Computed values

GGA-PBEsol predicts that Ge on Ga's site next to a vacancy of Ga in zinc-blende GaP (F-43m) (in the lowest form on its migration path) (remark: not checked against measurements) has a relaxation volume for q = -2, E_F at the VBM of -17.3 Å³ and a relaxation volume for q = -2, E_F at the CBM of -10.5 Å³. r2SCAN+rVV10 predicts that the reaction Si-Si + HF → Si-F + H-Si of one molecule with one Si-Si bond in Si-rich hydrogenated amorphous silicon nitride (a-SiN:H, 13 at.% H, Si52N56H16 supercell) (at one 2.6 Å bond picked for a low transition state, with the attacked Si bonded to 2 N and 2 Si, and the leaving Si to 1 N and 3 Si at angles of 109°, 112° and 126° to the bond, at the transition state) (remark: the glass is a bond-switching model) has a net atomic charge on the attacked Si (Bader) of 1.95 e, a Bader charge of the leaving silicon of 0.92 e, a QTAIM charge of the molecule's F atom of -0.78 e and a transferred-H Bader charge of 0.34 e. rev-vdW-DF2//r2SCAN+rVV10 predicts that the reaction EtI → I* + C2H5* (EtI = iodoethane) on amorphous Al2O3 with 7.2 OH per nm² (1.11 nm² cell) (remark: not checked against measurements; one patch of a glass that a learned potential made; other bonds change too; the slab has a lower form) has a ΔE_r for forming the adsorbed products from the non-interacting reactants, with the surface annealed of -0.14 eV. harmonic transition-state theory on RPBE//rev-vdW-DF2 predicts that SiCl4* → SiCl3* + Cl* on Si-terminated TiSi(210) (b < c < a) (remark: the reactant is unbound in this method, so this means little) has a log10 k_f(200 °C) in s⁻¹ of 6.9, a log10 k_f(300 °C) in s⁻¹ of 7.9 and a log10 k_f(400 °C) in s⁻¹ of 8.6. non-spin-polarized r2SCAN+rVV10//rev-vdW-DF2 in VASP gives the elementary step CH2CHC(O)CHCHCCH* + O* → CHCHC(O)CHCHCCH* + OH* on Mo(110) (remark: the same calculation in rev-vdW-DF2 missed its lab check; these minima needn't be the lowest) a forward reaction barrier relative to the local minimum directly before the TS of 1.252 eV and a reverse barrier from the local minimum just after the transition state of 0.388 eV. rev-vdW-DF2 predicts that CCHCHCHC adsorbed on Si-terminated TaSi2(10-12) has a shortest C–Si bond length between adsorbate and surface of 1.84 angstrom, a shortest C–Ta bond length between adsorbate and surface of 2.19 angstrom, a maximum C-C bond length within the adsorbate of 1.52 angstrom and a d_C–H of the adsorbed species of 1.10 angstrom. PBE0-D3(BJ)/SMD//B3LYP-D4 predicts that the aqueous cleavage of the B-O bond of [B(OH)3-OSiH3]⁻ (a cluster model of borosilicate glass) by acid hydrolysis with H3O⁺ (with 3 extra water molecules treated explicitly, 1 mol L⁻¹ etchant, via a dissociative pathway) (remark: this method missed its lab check) has a ΔG‡ at 25 °C (maximum rise in G from the reactants or any prior minimum) of 36.9 kJ/mol and a log10 of the Eyring rate constant per bond (s⁻¹) at 25 °C and 1 M etchant of 6.3. HSE gives an O atom (bonded to 2 Si at 1.59 to 1.64 Å with an angle of 155°; 2.7 Å from the defect's centre; 0.3 Å into the amorphous SiO2 from the interface) at an O vacancy with added N (charge -1; 0.1 Å into the Si0.5Ge0.5 from the interface) in a stack of SiO2 on Si0.5Ge0.5(001) pseudomorphic to Si (remark: one small model of the interface; the alloy is an ordered stand-in; includes a wider rearrangement of the stack; atoms move off their sites) an IAO atomic charge of oxygen in the electronic ground state of -0.92 e.